Calculated properties

Compound & Space group & Case & Functional & Result \\
\hline
NiPd5Si3 & I-4m2 & -1.5% uniaxial strain along [100], other dimensions held & HSEsol & density of states within about 0.2 eV of the Fermi level 0.334 states/eV per atom; energy relative to the unstrained cell 2.876 meV/atom; uniaxial stress, positive in tension -4.238 GPa \\
orthorhombic C1 Pb1 Si1 Sn1 & Pmm2 & - & MN15-L & density of states within about 0.2 eV of the Fermi level 0.272 states/eV per atom \\